Compound; Space group; Case; Functional; Mean radial displacement of the defect's first coordination shell (positive outward) [Å]; Maximum host-atom displacement [Å]
ZrZn2Ga; P4/mmm; neutral Zn-on-Ga antisite, 32-atom cell; DFT-PBEsol; -0.017; 0.038
NaBaBi; P31m; neutral Bi vacancy defect (next to 6 Ba and 3 Na), 27-atom host supercell; DFT-PBEsol; 0.032; 0.083